## orthorhombic ZrFe$_5$Al$_7$ (space group Imm2, No. 44)
r²SCAN results
resistivity times mean free path along worst axis: 26.2 ×10⁻¹⁶ Ω m²
spin polarisation of current: 31 %